Simulation summary

Compound, Space group, Theory, Computed minimum direct energy gap [eV], Computed SOC-corrected band gap [eV]
orthorhombic LiRaBiTe₃, Cmcm, HSE06, 1.73, 0.69
rhombohedral Y₃N₂F₃, R3̄m, HSE06, 3.59, 3.05